amorphous SiO2 with 4.1 OH per nm², reaction O-[C6H12BO2]* + MoO2Cl2 → O-MoOCl2(O[C6H12BO2])* at a full inhibitor layer of pinacolborane (bound by HBpin + H* → BC6H12O2* + H2; 2.8 per nm²), 1.45 nm² cell, gas at 10 Pa
functional: transition-state theory on ωB97M-V//r2SCAN+rVV10
remark: not checked against measurements; an unconfirmed saddle; one patch of a glass that a learned potential made; the product can fall back, so it assumes a further step that takes 1 s; the reference layer relaxed to a lower form; the slab has a lower form; with estimated vibrations
log10 of net reaction events per site per second at 250 °C, disregarding competing reactions: -13.2
log10 of net reaction events per site per second at 400 °C, disregarding competing reactions: -13.3
log10 of net reaction events per site per second at 550 °C, disregarding competing reactions: -13.3